DFT results

r2SCAN meta-GGA predicts that ordered Na0.5Li0.5BC (P-3m1, #164) has a net moment of 0.0 μB per atom. r²SCAN+rVV10 gives MgBa3Te2S3 (P63/mcm, #193) a theoretical band gap of 0.0 eV. HSE06 hybrid DFT gives LiAuF6 (lithium hexafluoroaurate) (R-3, #148) a theoretical band gap of 4.3 eV. VASP (PBEsol with hybrid band edges) gives 10^20.22 cm⁻³ Ga-doped Si–10 at.% Ge grown at a temperature of 600 °C (remark: in holes, at the solubility limit) a log10 of the doping limit per cm³ of 18.68. rev-vdW-DF2 predicts that copper hafnium iodide (Cu2HfI6) (P-3, #147) has an energy of formation of -0.5 eV per atom. HSE with spin-orbit coupling, exact exchange interpolated by composition gives the GaSb structure under an imposed strain of +1.5% a height of the lowest X or L valley of 0.256 eV. HSE06+D3 predicts that β-PbO2 (P42/mnm) has a net moment of 0.0 μB per atom. r2SCAN meta-GGA gives NaSr8N4I5 (P-3m1) a density of 4.74 g/cm³, an energy above competing phases of 13 meV/atom and a cohesive energy of 3.58 eV/atom.